DFT results

Compound, Symmetry, System, Functional, Remark, Result
one strontium atom on free-standing graphene with a double vacancy whose 4 edge atoms are replaced by oxygen, -, -, rev-vdW-DF2 on r²SCAN+rVV10 geometries, the same calculation in r2SCAN+rVV10 missed its lab check, depth of the deepest binding site below the free-atom energy (positive if bound) 2.16 eV; energy at the global minimum site vs. adatom on the pristine sheet -1.23 eV
uncovered (111) face of CoSi2 with a terminal silicon–cobalt–silicon trilayer, -, "N atom (bonded to 2 C and Ta; N-C 1.46 Å, N-Ta 2.04 Å; one of 3 alike) of intact adsorbed Ta(NMe2)5, 0.91 nm⁻² coverage", r²SCAN+rVV10, "at best metastable, as a reacted form is lower", height above the topmost non-hydrogen atom of the adsorbate-free surface 3.6 Å
the gas-phase reaction SbI3 → SbI2 + I, -, -, r²SCAN-D4//PBE0-D3(BJ), -, DH_298 (bond dissociation enthalpy) 196.9 kJ mol⁻¹
ZB InP, -, C-for-In substitution, r²SCAN+rVV10 with HSE06 band edges, "unreliable, as a larger cell changes the relaxation energy greatly; this method missed its lab check on levels", average phonon energy for hole capture in charge state 0 25 meV
baddeleyite (ZrO2), -, "C interstitial, charge +1, spin 1/2, about C1 symmetry, nucleus: Zr with 7 O at 2.07 to 2.37 Å and 1 C at 2.34 Å, 2.34 Å from the atom with the most spin", HSE06, this charge is never the stable one; the isotropic part is numerically unsure by about 3 MHz; the isotropic part lacks core polarization, ⁹¹Zr principal hyperfine coupling constant of smallest magnitude 8.65 MHz; ⁹¹Zr hyperfine interaction tensor eigenvalue of second-largest magnitude 9.91 MHz; ⁹¹Zr principal hyperfine coupling constant of largest magnitude 11.1 MHz
"HfO2, o-phase, Pbca, antipolar", -, fully relaxed cell, PBEsol, -, calculated E_gap 4.29 eV
charge-compensated Gd/Si co-doped polar orthorhombic HfO2 (Pca2_1) with Gd on 12.5% and Si on 6.25% of cation sites and vacancies on 3.12% of O sites, -, "zero stress, one Hf26Gd4Si2O62 special quasirandom structure (SQS)", r²SCAN+rVV10, the polar phase is strongly distorted, "Q_Bader(Gd), mean 2.22 e; Q_Bader(Hf), mean 2.72 e; Q_Bader(Si), mean 3.30 e; Q_Bader(O), mean -1.39 e"
clean Ru(0001) surface, -, "C atom (in C5O5W; bonded to O and W; one of 3 alike) of reacted W(CO)6 (split into C5O5W (on Ru) and CO (on Ru)), 0.99 nm⁻² coverage", RPBE ΔSCF on r²SCAN+rVV10 geometries, "its lab check passed, but had no case like this; other products may be lower", "binding energy of the C 1s photoemission line (zero at the Fermi level, calibrated using one measured line) 285.52 eV"
clean Si(001)-(2×1) capped with a single atomic layer of Ge, -, "reaction N (adatom) + Ge (top layer) → N (top layer) + Ge (adatom) (an adatom's exchange into the top layer), surface supercell of 2.36 nm²", transition-state theory on RPBE//r²SCAN+rVV10, not checked against measurements, "log₁₀ of the first-order rate constant for barrier crossing at 400 °C, in s⁻¹ 10.1; log₁₀ of the first-order rate constant for barrier crossing at 600 °C, in s⁻¹ 10.6; log₁₀ of the first-order rate constant for barrier crossing at 800 °C, in s⁻¹ 11.0; log₁₀ of the first-order rate constant for barrier crossing at 1000 °C, in s⁻¹ 11.2"
CO2 adsorbed on Co(0001), -, -, optB88-vdW//rev-vdW-DF2, the same calculation in rev-vdW-DF2 missed its lab check, "E_ads (negative if bound) -0.21 eV; ΔE_f (vs. H2O(g), CH4(g), H2(g)) 1.66 eV"
rock-salt MgO, -, "Sr-for-Mg substitution, 1 × 10²⁰ neutral defects per cubic centimeter", r²SCAN + T-matrix and Boltzmann transport, this method missed its lab check, average mass-only phonon-defect scattering rate at 2 THz 0.84 ns⁻¹; average mass-only phonon-defect scattering rate at 3 THz 7.5 ns⁻¹; average mass-only phonon-defect scattering rate at 4 THz 69 ns⁻¹; average mass-only phonon-defect scattering rate at 6 THz 120 ns⁻¹; average mass-only phonon-defect scattering rate at 8 THz 32 ns⁻¹; average mass-only phonon-defect scattering rate at 12 THz 20 ns⁻¹
a-InGaZnO (In:Ga:Zn = 3:1:1), -, "Zn atom (bonded to 4 O; 3.48 Å from the defect) at an O vacancy holding one H (charge +1; as H on metal; the missing O was bonded to 1 In and 3 Zn; nearest metals In at 2.0 Å, Zn at 2.1 Å, Zn at 2.2 Å, Zn at 2.7 Å and Zn at 3.2 Å)", r2SCAN, "not checked against measurements; a learned potential made the glass; without the cell's charged background, about 0.2 eV higher per unit of positive charge; with the core hole its sign may differ", "Zn 1s binding energy shift without final-state effects, relative to the Zn average in the defect-free film 0.33 eV; initial-state Zn 1s core-level binding energy shift relative to the same atom in the defect-free structure 0.43 eV"
thermal ALD of molybdenum on the Mo(110) surface by alternating exposures to first Mo((CH3)3CN)2Cl2 and then H2, -, "doses: 10 Pa for 2 s then 100 Pa for 10 s, with 5 s purges", a mean-field microkinetic model on rev-vdW-DF2 (worse than guessing on published processes), "this model missed its lab check; the model has no sink for the precursor's carbon, so any that stays limits growth; no growth of Mo, with solid C favoured; that may be false, as this functional puts deposition too far uphill", net number of Mo atoms deposited per unit area per cycle at 100 °C 0.00 atoms/nm²
single S atom adsorbed on the bare Ta-terminated θ-TaN(0001) surface, -, -, RPBE, the same calculation in r2SCAN+rVV10 missed its lab check on barriers, "E_d (hopping, easiest direction) 0.656 eV"
an isolated pair of neutral Ga and Ag atoms, -, "lowest electronic state found, relative to the separate atoms", scalar-relativistic PBE0, not checked against measurements, interaction energy at a separation of 0.3 Å 9062.5 eV; interaction energy at a separation of 0.35 Å 6058.0 eV; interaction energy at a separation of 0.4 Å 4226.6 eV; interaction energy at a separation of 0.45 Å 3052.1 eV; interaction energy at a separation of 0.5 Å 2179.0 eV; interaction energy at a separation of 0.6 Å 1154.0 eV
neutral Sb atom interacting with a neutral Au atom in vacuum, -, "for the lowest state found, signed by the polarity of the gold end", scalar-relativistic r²SCAN, -, net electric dipole at a pair distance of 0.4 Å -1.15 D; net electric dipole at a pair distance of 0.45 Å 2.43 D; net electric dipole at a pair distance of 0.5 Å 2.15 D; net electric dipole at a pair distance of 0.6 Å -1.25 D; net electric dipole at a pair distance of 0.7 Å -2.35 D; net electric dipole at a pair distance of 0.8 Å -2.76 D
gas-phase reaction Zr(NMe2)2(OiPr)2 → Zr(NMe2)2(OiPr) + OiPr, -, -, PBE0-D3(BJ), -, length of the Zr-O bond to the dissociating ligand before dissociation 1.938 Å; total Wiberg-Mayer bond order to the leaving ligand 0.96; relaxed force constant of the breaking bond 328 N/m; Bader charge of the leaving ligand in the reactant -0.66 e; electronic bond dissociation energy without fragment relaxation 509 kJ mol⁻¹
bare MnO(100), -, "reaction Mn* + BCl3(g) → [1 B in Mn's place, with 1 Cl adsorbed]* + MnCl2(g) at a top Mn atom (originally bonded to 5 O), 1.35 nm² cell", r²SCAN+rVV10, not checked against measurements, reaction energy for the conversion step -1.24 eV
a-InGaZnO (In:Ga:Zn = 1:1:4), -, "O atom (bonded to 1 In, 1 Ga and 2 Zn; 3.41 Å from the defect) at an O vacancy holding one H (charge +1; as H on metal; the missing O was bonded to 1 In, 1 Ga and 1 Zn; nearest metals In at 1.8 Å, Zn at 2.5 Å, Ga at 2.6 Å, In at 3.2 Å and Zn at 3.4 Å)", LAK on r²SCAN geometries, such values missed their lab check; a learned potential made the glass, ¹⁷O C_Q -2.75 MHz
gas-phase dissociation Ti(OEt)3 → Ti(OEt)2 + OEt, -, -, B2GP-PLYP-D3(BJ)//ωB97X-D3(BJ), not checked against measurements; a structure keeps a stray imaginary mode, bond dissociation energy at 0 K 4.65 eV
gas-phase ion-pair formation e⁻ + ZnEt(SiMe3) → ZnEt⁻ + SiMe3⁺ + e⁻, -, -, B2GP-PLYP-D3(BJ)//ωB97X-D3(BJ), not checked against measurements, thermochemical threshold at 0 K 8.23 eV
Pd5SnP, P4/mmm, r²SCAN geometry, PBEsol + Boltzmann transport with a constant mean free path, not checked against measurements, "transverse Lorentz-force magnetoresistance Δρ/ρ (mean over three axes, B × MFP = 100 T nm) 0.92 %; transverse Lorentz-force magnetoresistance Δρ/ρ (mean over three axes, B × MFP = 1000 T nm) 34 %; longitudinal orbital magnetoresistance Δρ/ρ at Bℓ = 100 T nm, averaged over three axes 0.56 %; longitudinal orbital magnetoresistance Δρ/ρ at Bℓ = 1000 T nm, averaged over three axes 16 %"
the transition state of the gas-phase ligand exchange SiHCl3 + Al(N(CH3)2)3 → SiHCl2N(CH3)2 + Al(N(CH3)2)2Cl, -, singlet path, ωB97X-D3(BJ), -, forming Al–Cl bond length 2.63 Å; Al–Cl Mayer bond order (forming bond) 0.28
a-InGaZnO (In:Ga:Zn = 1:3:2), -, "In atom (bonded to 6 O; 2.98 Å from the defect) at an O vacancy holding two H (charge +2; as one H on metal and a hydroxyl; the missing O was bonded to 2 Ga and 1 Zn; nearest metals Ga at 1.9 Å, Ga at 2.0 Å, Zn at 2.9 Å, Ga at 3.3 Å and Ga at 3.3 Å)", r2SCAN, "not checked against measurements; a learned potential made the glass; without the cell's charged background, about 0.2 eV higher per unit of positive charge; with the core hole its sign may differ", "In 1s binding energy shift without final-state effects, relative to the In average in the defect-free film 0.76 eV; initial-state In 1s core-level binding energy shift relative to the same atom in the defect-free structure 0.22 eV"
hexagonal La2O3, P-3m1, Zn interstitial, DD-RSH-CAM, a lower state may be missing; a charge may not be stable; a further charge may be stable; this method missed its lab check, lowest stable charge state -4 e
amorphous InGaZnO4 quenched at 3 K/ps, -, "O atom (bonded to 1 In, 1 Ga and 1 Zn; 2.75 Å from the defect) at an O vacancy holding two H (charge 0; as two H on metals; the missing O was bonded to 2 In, 1 Ga and 1 Zn; nearest metals Ga at 1.7 Å, Zn at 2.0 Å, In at 2.2 Å, In at 2.6 Å and Zn at 3.3 Å)", r2SCAN, not checked against measurements; a learned potential made the glass; with the core hole its sign may differ, "O 1s binding energy shift without final-state effects, relative to the O average in the defect-free film 0.01 eV; initial-state O 1s core-level binding energy shift relative to the same atom in the defect-free structure 0.23 eV"
amorphous GaZnO_x (Ga/Zn = 5/1), -, "O atom (neighbours Ga at 1.85 Å (which has 4 O), Ga at 1.96 Å (4 O), Zn at 2.01 Å (4 O), Ga at 2.25 Å (5 O); 3.12 Å from the defect) at an O vacancy (charge +2; the missing O was bonded to 1 Ga and 2 Zn; nearest metals Ga at 2.3 Å, Zn at 2.9 Å, Ga at 2.9 Å, Zn at 2.9 Å and Ga at 3.3 Å)", LAK ΔSCF on r²SCAN geometries, "not checked against measurements; a learned potential made the glass; without the cell's charged background, about 0.2 eV higher per unit of positive charge", "E_B(O 1s) − ⟨E_B(O 1s, defect-free film)⟩ 0.75 eV"
deformation-type (intrinsic) stacking fault on (111) in a random fcc Ag0.5Au0.5 alloy, -, neglecting segregation, RPBE on r²SCAN geometries, the same calculation in r2SCAN missed its lab check, fault energy 21.7 mJ/m²
bare AlN(10-10), -, "Hf atom (in C6H18HfN3; bonded to 3 N, and to 2 N of the surface) of the adsorbed product of the step Hf(NMe2)4 → Hf(NMe2)3* + NMe2*, coverage 1.08 per nm²", r²SCAN on r²SCAN+rVV10 geometries, the product may have lower forms, "ground-state q_Bader(Hf) 2.35 e; final-state Bader charge of Hf, including the core-hole charge 2.28 e; Bader electron gain ΔN of the adsorbate in response to core ionization (overestimates the transferred charge) 0.46"
non-polar orthorhombic (Pbcn) HfO2 with Ge on 18.8% of the cation sites, -, "stress-free, one quasi-random Hf26Ge6O64 cell", r²SCAN+rVV10, -, cell volume normalised by the number of cation sites 34.41 Å3
a free-standing (010) film of 6 cation layers cut from monoclinic (P21/c) Hf0.5Zr0.5O2, -, "Hf and Zr in alternate planes, with 1 HF taken up on each face per 27 Å² cell", r²SCAN+rVV10, not checked against measurements, "specific surface energy (mean of both faces, relative to the crystal and free HF at 0 K) 0.47 J/m2; energy above the monoclinic bulk (space group P21/c), with HF referenced to the free molecule at 0 K 129.8 meV per cation; total-energy change on adsorption per HF added to the pristine slab (negative if stabilizing) -2.019 eV"
neutral Zn atom interacting with a neutral Cs atom in vacuum, -, lowest electronic state identified, scalar-relativistic r²SCAN, -, E(HOMO) at a distance of 3.5 Å -2.25 eV; E(HOMO) at a distance of 3.75 Å -2.29 eV